a-Zr–O (33.3 at.% Zr and 66.7 at.% O), Cl<sub>i</sub> defect by HSE06 (remark: this method missed its lab check; a learned potential made the glass; only 2 of 6 sites gave a value) => standard deviation of the vertical 0 → +1 trap level above the valence band edge, taken over sites 0.12 eV
amorphous Si4O5N2, Ni on Si's site, mean over sites by HSE06 (remark: this method missed its lab check in oxides; a learned potential made the glass; HSE06 spreads holes too much in silica; only 1 of 6 sites gave a value) => vertical defect level above E<sub>v</sub>, charge state +1 to 0 0.62 eV, vertical trap depth below the conduction band edge for q = +1 → 0 4.70 eV
La2CoCu (P21/m) by r2SCAN => mean spins by Hirshfeld partitioning (Co) 1.17 μB
Sr5Ga6O14 (P21/c), interstitial Ga, in the growth that favours it most by r²SCAN with HSE06 band edges (remark: further charges may be stable) => defect formation energy at the valence band maximum (q = +1) -0.14 eV
Zn<sub>3</sub>Au<sub>4</sub> (Im-3m, No. 229), 197Au Mössbauer spectroscopy by r2SCAN => nuclear quadrupole splitting of Au 0.79 mm/s, principal EFG component V<sub>zz</sub> at the Au site 7.47 ×10²¹ V/m², η<sub>Q</sub>(Au) 0.00
Ir<sub>2</sub>MgBa<sub>3</sub>O<sub>9</sub> (P-3m1, No. 164) by r2SCAN => principal EFG component V<sub>zz</sub> at the Ir site -2.34 ×10²¹ V/m², η<sub>Q</sub>(Ir) 0.00
AlMnIr<sub>2</sub> (P4/mmm, No. 123) by r²SCAN + spin-orbit coupling => μ<sub>orb</sub> of Ir (spins ∥ [1 −1 0]) -0.013 μB, μ<sub>orb</sub> of Ir (spins ∥ [110]) -0.003 μB
TiN(110)/ML BiOBr junction by r²SCAN+rVV10 with HSE06 band edges (remark: the sheet didn't stay whole; this method failed a lab check: a barrier's change between two contacts, against spectra) => electron injection barrier -0.822 eV
BaInGeF (P4/nmm) by HSE06 + spin-orbit coupling => a-axis Seebeck coefficient α<sub>a</sub> (undoped, T = 300 K) -3 μV K⁻¹
MgBa<sub>2</sub>AsP (Cmc2<sub>1</sub>, No. 36) by HSE06 + spin-orbit coupling => undoped electrical conductivity over relaxation time along the a axis at 600 K 1.3e-05 ×10¹⁸ per Ω m s, σ<sub>bb</sub>/τ at zero doping and T = 600 K 3e-06 ×10¹⁸ per Ω m s, conductivity-to-relaxation-time ratio (undoped, c direction, 600 K) 4.3e-06 ×10¹⁸ per Ω m s
Sn3GeO5 (P21) by r2SCAN => root-mean-square displacement of oxygen atoms along a at 298 K 0.109 Å, square root of the b-axis mean-square displacement of O at 298 K 0.117 Å, rms thermal displacement of O atoms parallel to c at 298 K 0.109 Å
MnNi12Cu3 (P4/mmm) by r²SCAN + spin-orbit coupling => orbital magnetic moment of manganese with spins along c 0.013 μB, local orbital moment on Mn for spin quantisation along the a axis 0.015 μB
Tl2Mn2CrS6 (C2/m) by r²SCAN + spin-orbit coupling => orbital moment μ<sub>L</sub> of Tl for spins parallel to [1 0 0.54] -0.022 μB, orbital moment μ<sub>L</sub> of Mn for spins parallel to [1 0 0.54] 0.002 μB, orbital moment μ<sub>L</sub> of Cr for spins parallel to [1 0 0.54] -0.020 μB, μ<sub>orb</sub> of Tl (spins ∥ b) -0.019 μB, μ<sub>orb</sub> of Mn (spins ∥ b) 0.002 μB, μ<sub>orb</sub> of Cr (spins ∥ b) -0.023 μB
polar orthorhombic hafnium oxide (Pca2<sub>1</sub>, No. 29), Mo<sub>Hf</sub> defect, in the growth limit that most favours this defect by r²SCAN with HSE06 band edges => defect formation energy at the valence band maximum (q = -4) 20.70 eV
AgScSe<sub>2</sub>O<sub>8</sub> (C2/m, No. 12), for T = 300 K by r2SCAN => four-phonon share of heat-carrying phonon scattering in per cent 12, tunnelling contribution as a percentage of thermal conductivity 28
Th<sub>2</sub>Se<sub>5</sub> (Pbcn, No. 60), at the r²SCAN equilibrium geometry by G0W0@r²SCAN => calculated band-gap energy 1.5 eV
1T-platinum disulfide by HSE06 + spin-orbit coupling => Seebeck coefficient S<sub>c</sub> of the undoped material at 600 K -174 μV K⁻¹
EuSr<sub>2</sub>AsCl<sub>3</sub> (P4/mmm, No. 123) by r²SCAN+U => T<sub>MF</sub> 20 K, Curie–Weiss temperature -20 K, bandwidth of spin-wave excitations 1.5 meV, maximum spin-wave velocity 1.3 km s⁻¹, smallest spin wave velocity 0.10 km s⁻¹
Ni<sub>3</sub>Mn<sub>2</sub>As (R-3m, No. 166) by r²SCAN + spin-orbit coupling => orbital magnetic moment of manganese with spins along c 0.018 μB, orbital magnetic moment of nickel with spins along c 0.025 μB, local orbital moment on Mn for spin quantisation along the a axis 0.012 μB
Sr3WO6 (R-3), Nb on W's site, site 3b at 0 0 0.5, in the growth that favours it most by r²SCAN with HSE06 band edges => defect formation energy at the valence band maximum (q = 0) 1.36 eV, defect formation energy at the valence band maximum (q = -1) 2.47 eV
Cu<sub>5</sub>Pd<sub>2</sub>Mn (Pbam, No. 55) by r²SCAN + spin-orbit coupling => local orbital moment on Mn for spin quantisation along the a axis 0.013 μB, orbital magnetic moment of manganese with spins along c 0.011 μB
amorphous Fe83B17 by r2SCAN (remark: a learned potential made the glass) => E 158.361 GPa
Ni2Pt6Ge (C2/m) by r²SCAN + spin-orbit coupling => μ<sub>orb</sub> of Ni (spins ∥ [104]) 0.019 μB, μ<sub>orb</sub> of Ni (spins ∥ b) 0.020 μB
6H-SiC (P63mc) by r2SCAN (remark: signs depend on the cell's orientation) => r<sub>33</sub>^ion -0.67 pm/V
BiSb3Te6 (R3m), electrons by r²SCAN + spin-orbit coupling (remark: The undoped crystal's own electrons and holes change the coefficient by 10 μV/K or more up to 10¹⁹ per cm³ at 300 K, up to 10¹⁹ at 600 K and up to 10²⁰ at 900 K, and the second set's often at heavier doping and lower temperature too. Those values, of which some even have their sign reversed, hang on the gap, and on giving electrons and holes the same relaxation time. r2SCAN usually makes a gap too narrow. HSE06 gives these bands a gap of 0.13 eV) => max. power factor/τ (Seebeck magnitude ≥ 100 μV/K, T = 300 K) 3.6 ×10¹⁰ W/(m K² s), max. power factor/τ (Seebeck magnitude ≥ 100 μV/K, T = 600 K) 8.0 ×10¹⁰ W/(m K² s)
barium titanate (BaTiO<sub>3</sub>) (Amm2, No. 38), Ba<sub>i</sub> defect by r²SCAN with HSE06 band edges (remark: By its imaginary polar vibration the perfect crystal would distort at 0 K, and these numbers are for the undistorted form) => (2+/+) CTL below the CBM 0.25 eV
ScLaAs (P4/nmm, No. 129) by r²SCAN+rVV10 => universal anisotropy index A^U 0.05
Cs2Mo3O9(TeO3) (P63) by r2SCAN => ferroelectric switching barrier (upper bound) 87.0 meV atom⁻¹, upper bound to the double-well depth of the polar distortion 87.0 meV atom⁻¹, upper limit of the intrinsic coercive field 23.9 MV/cm
Ruddlesden-Popper Zr<sub>3</sub>Ba<sub>4</sub>S<sub>10</sub> (I4/mmm, No. 139) by HSE06 + spin-orbit coupling => conductivity-to-relaxation-time ratio (undoped, c direction, 600 K) 6.5e-06 ×10¹⁸ per Ω m s, conductivity-to-relaxation-time ratio (undoped, c direction, 900 K) 0.00033 ×10¹⁸ per Ω m s
HfAg<sub>3</sub>F<sub>8</sub> (Pm-3m, No. 221) by r2SCAN => spin-wave stiffness 422 meV Å², magnetic exchange stiffness (A<sub>ex</sub>) 1.1 pJ/m
beta-FeSe (P4/nmm), (001) surface, ending in Se over 2 Fe, from the bulk band edges by HSE06 => surface IP 5.7 eV
Au<sub>2</sub>CaBr<sub>8</sub> (I422, No. 97) by r²SCAN+rVV10 => principal EFG component V<sub>zz</sub> at the Au site -0.90 ×10²¹ V/m², η<sub>Q</sub>(Au) 0.43